Relaxed structures from a DFT study of Y on Zr's site next to Y on Zr's site in HfZrO4 (Pc)

They can include metastable forms and reference structures, such as a clean host or a free molecule. Learned potentials proposed many of the starting structures, and made any amorphous part.

A periodic cell (Hf24O96Y2Zr22, charge -2), relaxed in r2SCAN:
144
Lattice="-5.2808 -10.1022 5.078 -5.2348 5.0511 -10.1561 5.2962 -5.0511 -10.1561" pbc="T T T"
Zr -0.114 -1.187 -17.764
O -1.351 -4.877 -16.52
O -1.365 0.197 -16.479
O -0.69 -2.188 -15.952
Hf -2.415 -6.217 -15.234
Hf 0.22 -3.888 -15.227
Hf -2.415 -1.175 -15.223
O -3.835 -5.264 -13.964
O -1.264 -4.772 -14.017
O -3.811 -0.19 -13.965
O -1.172 0.205 -13.968
O -1.968 -7.256 -13.472
O 0.662 -2.828 -13.467
O -4.58 -7.952 -13.409
O -4.544 -2.896 -13.407
O -1.952 -2.117 -13.374
Zr -2.763 -8.914 -12.708
Zr -5.384 -6.235 -12.687
Y -0.082 -6.236 -12.676
Zr -2.743 -3.878 -12.7
Y 2.556 -3.83 -12.66
Zr -0.125 -1.179 -12.694
Zr -2.753 1.181 -12.698
O -4.024 -10.278 -11.425
O -1.365 -9.903 -11.437
O -4.013 -5.232 -11.413
O 3.992 -4.916 -11.362
O -1.407 -4.819 -11.367
O -4.004 -0.191 -11.426
O -1.378 0.211 -11.409
O 1.31 -5.21 -11.298
O -3.334 -7.898 -10.873
O -3.334 -2.849 -10.851
O -5.952 -2.189 -10.861
O -0.693 -2.175 -10.855
O -3.317 2.184 -10.865
O -5.95 -7.228 -10.845
O -0.73 -7.256 -10.712
O 1.895 -2.795 -10.716
Hf -2.419 -11.26 -10.172
Hf -5.058 -8.925 -10.159
Hf 0.216 -8.918 -10.157
Hf 2.836 -6.208 -10.155
Hf -5.055 -3.872 -10.159
Hf -2.425 -1.174 -10.167
Hf -5.063 1.165 -10.167
Hf -2.424 -6.217 -10.138
Hf 0.211 -3.873 -10.128
O -3.816 -10.262 -8.909
O -1.184 -9.821 -8.899
O -3.821 -5.23 -8.887
O -6.438 -4.859 -8.894
O -1.186 -4.853 -8.86
O 4.071 -4.852 -8.866
O -3.82 -0.193 -8.908
O -6.452 0.191 -8.902
O -1.191 0.192 -8.892
O 1.45 -5.25 -8.832
O -1.871 -12.131 -8.4
O -4.557 -7.927 -8.334
O 0.719 -7.941 -8.309
O -7.188 -7.209 -8.322
O -1.959 -7.168 -8.25
O 3.34 -7.219 -8.329
O -4.557 -2.889 -8.329
O 0.683 -2.907 -8.258
O -7.187 -2.164 -8.344
O -1.931 -2.158 -8.338
O -4.562 2.166 -8.348
Zr -0.146 -11.262 -7.639
Zr -2.765 -8.916 -7.619
Zr 2.502 -8.919 -7.608
Zr -5.395 -6.223 -7.619
Zr -0.131 -6.232 -7.608
Zr -8.03 -3.862 -7.615
Zr -2.761 -3.866 -7.611
Zr 2.495 -3.863 -7.601
Zr -5.397 -1.178 -7.623
Zr -0.147 -1.182 -7.607
Zr -2.777 1.185 -7.625
O -4.021 -0.178 -6.38
O -4.02 -10.277 -6.344
O 1.249 -10.285 -6.331
O -1.375 -9.898 -6.338
O -9.251 -5.256 -6.342
O -4.008 -5.246 -6.343
O 1.244 -5.243 -6.312
O -6.648 -4.862 -6.349
O -1.382 -4.855 -6.325
O -1.396 0.201 -6.343
O -0.732 -12.311 -5.816
O -3.33 -7.927 -5.759
O 1.936 -7.918 -5.769
O -5.956 -7.236 -5.782
O -0.683 -7.236 -5.76
O -8.62 -2.858 -5.803
O -3.327 -2.857 -5.795
O 1.942 -2.868 -5.752
O -5.966 -2.192 -5.788
O -0.698 -2.19 -5.788
O -3.34 2.215 -5.812
Hf 0.189 -13.994 -5.09
Hf -2.439 -11.257 -5.063
Hf -5.081 -8.931 -5.076
Hf 0.194 -8.936 -5.074
Hf -7.703 -6.223 -5.089
Hf -2.434 -6.237 -5.089
Hf -5.063 -3.88 -5.078
Hf 0.186 -3.873 -5.079
Hf -2.449 -1.154 -5.068
O -3.839 -0.181 -3.9
O -3.844 -10.298 -3.808
O -1.204 -9.901 -3.805
O -3.826 -5.325 -3.827
O -9.104 -5.247 -3.824
O -6.471 -4.882 -3.836
O -1.201 -4.865 -3.813
O -1.121 0.128 -3.846
O -7.204 -7.219 -3.268
O -1.933 -7.225 -3.251
O -4.54 -3.029 -3.287
O 0.696 -2.895 -3.255
O -1.945 -2.165 -3.25
O -1.95 -12.242 -3.222
O -4.581 -7.96 -3.24
Zr -5.413 -6.23 -2.553
Zr -2.792 -3.885 -2.557
Zr -2.788 -8.921 -2.537
Zr -0.148 -6.239 -2.541
Zr -0.139 -1.189 -2.528
O -4.038 -10.299 -1.253
O -1.407 -9.907 -1.256
O -4.025 -5.256 -1.264
O -1.399 -4.879 -1.262
O -3.337 -7.921 -0.705
O -5.972 -7.238 -0.727
O -3.359 -2.85 -0.726
O -0.729 -2.228 -0.71
Hf -2.454 -11.27 0.005
Hf -5.089 -8.927 -0.002
Hf -2.458 -6.224 -0.009
O -3.815 -10.283 1.269
O -3.845 -5.243 1.266
O -4.588 -7.935 1.815
